DFT results

ScIn$_{2}$Te$_{2}$S$_{2}$ (Cm) by PET-OMAD-S (machine-learned potential) -> heat of formation -0.76 eV/atom
In$_{3}$GaSb$_{4}$ (P$\bar{4}$m2) by PBEsol -> heat of formation -0.07 eV/atom
AuSbSn (F-43m) by LDA -> heat of formation -0.08 eV/atom
Ag$_{4}$Pt$_{2}$GaSi (P$\bar{6}$m2) by PET-OMAD-S (machine-learned potential) -> heat of formation -0.18 eV/atom
Re$_{2}$CoZn (P4mm) by PET-OMat-S (machine-learned potential) -> heat of formation 0.15 eV/atom
Hg$_{3}$ZnS$_{3}$Te (Pm) by HSE06 -> heat of formation -0.38 eV/atom
ScNi$_{4}$Cu (F$\bar{4}$3m) by MACE-MPA-0 (machine-learned potential) -> heat of formation -0.31 eV/atom
SeO$_{2}$ (P4$_{1}$2$_{1}$2) by r2SCAN -> heat of formation -0.65 eV/atom [experiment: SeO2 (P42/mbc): formation enthalpy -231 kJ/mol (298 K)]
YZn2Al2 (I4/mmm) by MS-PBEl (remark: doubtful: it includes the strain energy of another functional's geometry) -> heat of formation -0.44 eV/atom
AuAsO$_{2}$ (P2$_{1}$/m) by PBEsol -> heat of formation -0.61 eV/atom
BaGeAs$_{2}$O$_{8}$ (C2/m) by r2SCAN+D3(BJ) -> heat of formation -1.93 eV/atom
Ru$_{3}$WO$_{8}$ (Immm) by HSE06 -> heat of formation -1.32 eV/atom
Ti$_{7}$VC$_{4}$ (R3m) by MACE-MPA-0 (machine-learned potential) -> heat of formation -0.64 eV/atom
MgCd$_{2}$ZnSSe$_{3}$ (Pm) by HSE06 -> heat of formation -0.94 eV/atom
NaZn$_{2}$AlSe$_{3}$S (Cm) by PBEsol -> heat of formation -0.83 eV/atom
Ca$_{4}$N$_{2}$HI (R$\bar{3}$m) by PET-OMat-S (machine-learned potential) -> heat of formation -1.02 eV/atom